First-principles data

* ZrPt5Al (C2/m): r²SCAN magnetic moment per atom 0.0 μB/atom
* tetragonal Rh<sub>2</sub>Pd<sub>6</sub>Zn<sub>6</sub>Te (P4mm): r²SCAN shear elastic modulus 51 GPa, modulus of elasticity 137 GPa